* α-cristobalite SiO2(101) with 4.9 single silanols per nm², Zr atom (in C7H13N2Zr; bonded to 2 N and 5 C, and to O of the surface) of the adsorbed product of the step O-Zr(C5H5)(NMe2)2* + NH3 → O-Zr(C5H5)(NH2)(NMe2)* + HNMe2 (earlier: ZrCp(NMe2)3 binds at O-H and loses NMe2 as HNMe2), coverage 0.61 per nm²: r2SCAN+rVV10 (remark: the product may have lower forms) shortest bond length Zr-N 2.03 Å, longest bond length Zr-N 2.12 Å, shortest bond length Zr-C 2.50 Å, longest bond length Zr-C 2.56 Å, bond length Zr-O (to the surface) 1.99 Å, height above the adsorbate-free surface's top heavy atom 1.7 Å